Simulation summary

## HfRh3B [Pm-3m]
r2SCAN results
states at the Fermi level: 0.022 per eV per atom

## Hf1 Pt2 Ru1 [P4/mmm]
r2SCAN results
states at the Fermi level: 0.59 per eV per atom